Calculated properties

## gaseous CuCp(C2Me2), C2Me2: 2-butyne
PBE0-D3(BJ) results
shortest Cu–C bond distance between the central atom and a ligand: 1.958 angstrom
maximum centre–ligand Cu–C bond distance: 2.215 angstrom
IAO atomic charge at the Cu centre: 0.96 e
q(Cu) of the central atom from Bader analysis: 0.57 e